With r2SCAN+rVV10, we obtain for the reaction [I]* + HfCl4 → Cl* + [I]HfCl3* at a full inhibitor layer of iodoethane (bound by EtI → C2H4* + I* + ½ H2; 2.7 per nm²), less one molecule per cell, on bare W(110) (1.48 nm² cell) (remark: the reference layer relaxed to a lower form) a TS bond length of the reacting Hf–I pair of 3.38 Å, a TS bond length of the reacting Hf–Cl pair of 2.69 Å and a TS bond length of the reacting Cl–W pair of 3.32 Å.